DFT results

compound & symmetry & theory & result \\
\hline
Bi2Mg4O9 & P3c1 & the study of doping limits (r²SCAN, against HSE06's band edges) & VBM-referenced Fermi energy at the hole-doping limit 1.27 eV; n-type doping limit below the conduction band minimum -0.85 eV \\
Ce2ZrO6 & P-3m1 & the study of doping limits (r²SCAN, against HSE06's band edges) & VBM-referenced Fermi energy at the hole-doping limit 2.61 eV \\
TmSbO$_{4}$ & P-1 & the study of doping limits (r²SCAN, against HSE06's band edges) & VBM-referenced Fermi energy at the hole-doping limit 1.69 eV \\
Sn3(P2O7)2 & P21/c & the study of doping limits (r²SCAN, against HSE06's band edges) & VBM-referenced Fermi energy at the hole-doping limit 1.22 eV \\
ZrGe$_{2}$O$_{6}$ & P4$_{2}$/mnm & the study of doping limits (r²SCAN, against HSE06's band edges) & VBM-referenced Fermi energy at the hole-doping limit 1.05 eV; n-type doping limit below the conduction band minimum 0.65 eV \\
ZnAlAsS & Pmn2$_{1}$ & the study of doping limits (r²SCAN, against HSE06's band edges) & VBM-referenced Fermi energy at the hole-doping limit 0.31 eV; n-type doping limit below the conduction band minimum 0.80 eV; min(n-type doping limit below CBM, p-type doping limit above VBM) 0.31 eV \\
Zn$_{2}$AlO$_{2}$N & Cmc2$_{1}$ & the study of doping limits (r²SCAN, against HSE06's band edges) & VBM-referenced Fermi energy at the hole-doping limit 1.91 eV; n-type doping limit below the conduction band minimum 0.24 eV \\
Mg3CdSe4 & P-43m & the study of doping limits (r²SCAN+rVV10, against HSE06's band edges) & VBM-referenced Fermi energy at the hole-doping limit 0.26 eV; n-type doping limit below the conduction band minimum -0.26 eV; higher of the two doping limits, each measured into the gap from its band edge 0.26 eV \\
orthorhombic BaGeO$_{3}$ & - & the study of doping limits (r²SCAN, against HSE06's band edges) & VBM-referenced Fermi energy at the hole-doping limit 1.29 eV \\
MgHg$_{2}$Te$_{3}$ & Cc & the study of doping limits (r²SCAN, against HSE06's band edges) & VBM-referenced Fermi energy at the hole-doping limit 0.03 eV \\
Sn$_{2}$O$_{3}$ & P2$_{1}$/c & the study of doping limits (r²SCAN+rVV10, against HSE06's band edges) & VBM-referenced Fermi energy at the hole-doping limit 0.04 eV; n-type doping limit below the conduction band minimum -0.23 eV \\
GeSiS4 & I-4 & the study of doping limits (r²SCAN+rVV10, against HSE06's band edges) & VBM-referenced Fermi energy at the hole-doping limit 0.12 eV; n-type doping limit below the conduction band minimum 0.32 eV \\